Computed values

crystal; system; theory; remark; ¹⁷O isotropic hyperfine coupling constant [MHz]; ¹⁷O hyperfine tensor eigenvalue closest to zero [MHz]; oxygen-17 principal hyperfine parameter A of intermediate magnitude [MHz]; principal value of A(¹⁷O) with the largest magnitude [MHz]
amorphous InGaZnO4 of low density (4.75 g/cm³); "O atom (neighbours In at 2.06 Å (which has 3 O), Ga at 2.12 Å (5 O), In at 2.15 Å (6 O), In at 2.34 Å (5 O); 3.04 Å from the defect) at an O vacancy (charge +1; the missing O was bonded to 1 In, 1 Ga and 1 Zn; nearest metals In at 1.8 Å, Zn at 2.0 Å, Ga at 2.8 Å, In at 3.6 Å and Zn at 4.0 Å)"; DFT (r2SCAN); "not checked against measurements; a learned potential made the glass; this form is never the stable one in HSE06"; -31.2; -17.9; -18.2; -57.5